Computed values

## Dion–Jacobson phase CsNb₃O₁₀Sr₂, molybdenum atom occupying a niobium lattice site (6-fold site), 1 in 6
DFT-HSE06 results
remark: doubtful: it includes the strain energy of another functional's geometry
substitution energy: 3.05 eV

## Al₃CrO₈Zn₂ in R3̄m, neutral aluminum vacancy, 28-atom cell
DFT-HSE06 results
remark: doubtful
computed largest gap near E_F: 1.514 eV

## Pd₅ScSi in P4/mmm, nickel atom occupying a silicon lattice site, 1 in 4
DFT-r2SCAN results
cell length a: 3.975 Å
c lattice constant: 6.878 Å
average distance from the dopant site to its 8 nearest neighbors: 2.478 Å
ΔV_atom/V_atom: 0.439 %

## RuNi in P3m1, (11-20) surface, 5.3 Å film
DFT-PBEsol results
surface energy per unit area: 3.13 J/m^2

## AgCuSnTe₃ in P2₁/m, neutral copper-on-tellurium antisite (next to 3 Ag, 2 Sn and 1 Te), 24-atom cell
DFT-HSE06 results
remark: doubtful: the cells may differ in a second way, such as a distortion that only some of them made, so their differences needn't come from the stated change
mean density of states in a window of roughly ±0.4 eV centred on E_F: 0.348 states/eV per atom

## Hf3Zr2N5 in Cm, neutral Hf-on-Zr antisite (site 1 of 2), 30-atom cell
DFT-PBEsol results
average outward displacement of the defect's nearest neighbors: -0.032 Å
maximum host-atom displacement: 0.035 Å

## In₂N₃Sc in Immm
DFT-r2SCAN results
cell length a: 3.262 Å
b lattice parameter: 4.644 Å
c lattice constant: 9.691 Å

## Gd3CuO6 in P-1, (110) surface, 11.8 Å film
DFT-r2SCAN results
remark: doubtful: the cells may differ in a second way, such as a distortion that only some of them made, so their differences needn't come from the stated change
surface energy per unit area: 1.07 J/m^2

## Hf5S3Se5Te2 in P3m1, neutral Se interstitial, 45-atom cell, from the pure elements
r2SCAN+D3(BJ) results
E_form: 1.72 eV

## CaCl₃Li in R3c
PBE0-1/3 results
computed largest gap near E_F: 8.606 eV
computed gap between the highest occupied and lowest unoccupied levels: 8.606 eV

## As₃Ga₆P₂Sb in Cm, (010) face, 17.9 Å film
DFT-HSE06 results
computed minimum vertical band gap: 1.577 eV

## Na2AgTlF6 in R3, neutral Tl-on-Na antisite (site 2 of 2), 30-atom cell
DFT-r2SCAN results
average outward displacement of the defect's nearest neighbors: 0.315 Å
maximum host-atom displacement: 0.555 Å

## In₅MgNi₆ in C2/m, (100) face, 19.6 Å film
SevenNet-l3i5 (machine-learned potential) results
surface energy per unit area: 0.77 J/m^2

## InNbPt₆ in P4/mmm, neutral carbon interstitial, 32-atom cell
DFT-r2SCAN results
maximum host-atom displacement: 0.104 Å

## Al₄AsGa₂N₅ in Cm, carbon atom occupying a nitrogen lattice site (site 2 of 5), 1 in 10
DFT-r2SCAN results
substitution energy: 2.23 eV

## HfNi₉Ti₈ in P31m
DFT-PBEsol results
formation energy from the elements: -0.38 eV per atom